Computed values

We ran a collision-limit estimate on PBE0-D3(BJ) on the gas-phase reaction [SnF4]2 → 2 SnF4 (remark: not checked against measurements) and found that its log10 of an upper bound on the high-pressure rate constant in s⁻¹ (200 °C) is 10.5, its log10 of an upper bound on the high-pressure rate constant in s⁻¹ (300 °C) is 11.7 and its log10 of an upper bound on the high-pressure rate constant in s⁻¹ (400 °C) is 12.6.

We ran a collision-limit estimate on r²SCAN-D4//PBE0-D3(BJ) on the gas-phase reaction ScCp2Et → ScCp2 + Et (remark: not checked against measurements) and found that its log10 of an upper bound on the high-pressure rate constant in s⁻¹ (200 °C) is -5.2, its log10 of an upper bound on the high-pressure rate constant in s⁻¹ (300 °C) is -0.8 and its log10 of an upper bound on the high-pressure rate constant in s⁻¹ (400 °C) is 2.2.

We ran a collision-limit estimate on ωB97M(2)//PBE0-D3(BJ) on the gas-phase reaction SbH2Cl → SbH2 + Cl (remark: not checked against measurements) and found that its log10 of an upper bound on the high-pressure rate constant in s⁻¹ (200 °C) is -18.6, its log10 of an upper bound on the high-pressure rate constant in s⁻¹ (300 °C) is -12.6 and its log10 of an upper bound on the high-pressure rate constant in s⁻¹ (400 °C) is -8.3.

We ran a collision-limit estimate on CCSD(T)//PBE0-D3(BJ) on the gas-phase reaction Ti(NMe2)3(OMe) → Ti(NMe2)2(OMe) + NMe2 (remark: not checked against measurements) and found that its log10 of an upper bound on the high-pressure rate constant in s⁻¹ (200 °C) is -17.4, its log10 of an upper bound on the high-pressure rate constant in s⁻¹ (300 °C) is -10.8 and its log10 of an upper bound on the high-pressure rate constant in s⁻¹ (400 °C) is -6.3.

We ran a collision-limit estimate on ωB97M-V//PBE0-D3(BJ) on the gas-phase reaction MoO2(tBu-amd)2 → MoO(tBu-amd)2 + O (tBu-amd: N,N'-di-tert-butylacetamidinato) (remark: not checked against measurements; the functionals disagree widely) and found that its log10 of an upper bound on the high-pressure rate constant in s⁻¹ (200 °C) is -37.1, its log10 of an upper bound on the high-pressure rate constant in s⁻¹ (300 °C) is -27.7 and its log10 of an upper bound on the high-pressure rate constant in s⁻¹ (400 °C) is -21.0.

We ran a collision-limit estimate on CCSD(T)//PBE0-D3(BJ) on the gas-phase reaction YCp3(CO) → YCp3 + CO (remark: not checked against measurements; at the collision or kT/h limit) and found that its log10 of an upper bound on the high-pressure rate constant in s⁻¹ (300 °C) is 13.1 and its log10 of an upper bound on the high-pressure rate constant in s⁻¹ (400 °C) is 13.1.

When the gas-phase reaction Pt(PMe3)2 → Pt(PMe3) + PMe3 is calculated with a collision-limit estimate on ωB97M-V//PBE0-D3(BJ) (remark: not checked against measurements), the log10 of an upper bound on the high-pressure rate constant in s⁻¹ (200 °C) is -4.9, the log10 of an upper bound on the high-pressure rate constant in s⁻¹ (300 °C) is -0.8 and the log10 of an upper bound on the high-pressure rate constant in s⁻¹ (400 °C) is 2.1.

We ran a collision-limit estimate on PBE0-D3(BJ) on the gas-phase reaction Ge(NMe2)3(OH) → Ge(NMe2)2(OH) + NMe2 (remark: not checked against measurements) and found that its log10 of an upper bound on the high-pressure rate constant in s⁻¹ (200 °C) is -11.3, its log10 of an upper bound on the high-pressure rate constant in s⁻¹ (300 °C) is -5.7 and its log10 of an upper bound on the high-pressure rate constant in s⁻¹ (400 °C) is -1.9.